Compound; Case; Functional; Remark; Result
H-phase Ti2AlN(0001) on top of orthorhombic Si2N2O(110); -; r²SCAN+rVV10; this method failed a lab check: work of separation; work of separation 2.98 J/m²
cubic CoSi(110) contact on cubic BP(110); -; r²SCAN+rVV10 with HSE06 band edges; this method failed a lab check: a barrier's change between two metals on one substrate; "electron barrier 1.35 eV; hole barrier 0.60 eV"
Fddd Sc2S3(001) on F-43m GaP(110); -; r²SCAN+rVV10 with HSE06 band edges; -; "valence offset (film less substrate) -1.19 eV; conduction offset (film less substrate) -1.47 eV"
Lu3Si5 on Si(111), with segregated Mg; -; r²SCAN with HSE06 band edges; this method failed its lab check; "electron barrier 0.28 eV; hole barrier 0.84 eV"
cubic ScPt3(111) on top of hexagonal BN(0001); -; r²SCAN+rVV10; -; "shortest distance across 2.94 Å; interface dipole 1.05 eV"
cubic Na2Se(110)/orthorhombic Sb2S3(100) interface; -; r²SCAN+rVV10 with HSE06 band edges; -; "valence offset (film less substrate) -0.17 eV; conduction offset (film less substrate) 0.99 eV"
hexagonal C(0001) on top of orthorhombic SiS2(100); -; r²SCAN+rVV10; -; "shortest distance across 3.35 Å; interface dipole -0.10 eV"
hexagonal ZnO(10-10) on top of wurtzite-derived Zn2PN3(100); -; r²SCAN+rVV10; -; "work of separation 1.34 J/m²; shortest distance across 1.99 Å; interface dipole 0.21 eV"
I-42d AgGaS2(101) on I-42d CuAlSe2(101); -; r²SCAN+rVV10; -; "work of separation 1.29 J/m²; shortest distance across 2.27 Å; interface dipole 0.24 eV"
Sb_Ge or Sb_Si at the Ge/Si(111) interface; 1.95×10¹⁴ per cm²; r2SCAN; -; energy relative to the main interface site (in place of Ge, in the interior of Ge) 0.24 eV
fluorite-type PtIn2(111) on top of monoclinic Gd3BiO3(100); -; r²SCAN+rVV10; -; "shortest distance across 2.27 Å; interface dipole 1.31 eV"
VP on top of GaN(0001); -; r2SCAN; -; interface energy 1.55 J/m²
4H-SiC/amorphous Al0.8Ba0.2O1.4 interface; -; r²SCAN with hybrid band edges; a learned potential made the glass; hole barrier 2.953 eV
ScPt on top of ZnSe(110); -; r2SCAN; -; interface energy -0.22 J/m²
tetragonal Ba3SiO5(112)/spinel MgSc2S4(110) interface; -; r²SCAN+rVV10 with HSE06 band edges; -; "valence offset (film less substrate) 0.02 eV; conduction offset (film less substrate) 2.36 eV"
body-centered cubic Li(111) contact on tetragonal Pb2ZrTiO6(110) [perovskite (100)]; -; r²SCAN+rVV10 with HSE06 band edges; this method failed a lab check: a barrier's change between two metals on one substrate; hole barrier 2.72 eV
Ag(111) on MgF2(100) (rutile structure); -; r²SCAN+rVV10; -; spacing 2.68 Å
P212121 BaSiO3(001) on P-1 HfZrO4(110) [baddeleyite (110)]; -; r²SCAN+rVV10; -; "work of separation 1.27 J/m²; shortest distance across 2.16 Å; interface dipole -1.70 eV"
Cd(0001)/TaN-terminated ε-TaN-structured TaN(11−21); -; r²SCAN+rVV10; -; "work of separation 1.67 J/m²; work of adhesion (at most twice the metal's surface energy) 0.92 J/m²; contact angle 0 degrees; spacing 2.29 Å"
Cu(111)/CdF2(111); -; r²SCAN+rVV10; this method failed a lab check: a work of adhesion's change between two substrates; "work of separation 0.80 J/m²; work of adhesion (at most twice the metal's surface energy) 0.80 J/m²; contact angle 125 degrees"
Pd(111)/corundum-structured In2O3(11−20); -; r²SCAN+rVV10; this method failed a lab check: a work of adhesion's change between two substrates; "work of separation 1.59 J/m²; work of adhesion (at most twice the metal's surface energy) 1.59 J/m²; contact angle 99 degrees"
Cd_Al or Cd_Ga at the AlN/GaN(0001) interface; 2.85×10¹⁴ per cm²; r2SCAN; -; "energy relative to the main interface site (in place of Ga, in the interior of GaN) 0.07 eV; energy relative to the main interface site (in place of Ga, in the fifth atomic layer of GaN) 0.05 eV; energy relative to the main interface site (in place of Ga, in the third atomic layer of GaN) 0.02 eV; energy relative to the main interface site (in place of Ga, in the first atomic layer of GaN) 0.01 eV; energy relative to the main interface site (in place of Al, in the second atomic layer of AlN) 0.00 eV; energy relative to the main interface site (in place of Al, in the interior of AlN) 0.16 eV"
NaCl-type TbAs(100) on top of monoclinic ZrS3(001); -; r²SCAN+rVV10; -; "shortest distance across 3.08 Å; interface dipole -0.77 eV"
face-centered cubic Al(100) on top of matlockite-type BaHCl(001); -; r²SCAN+rVV10; this method failed a lab check: work of separation; work of separation 0.29 J/m²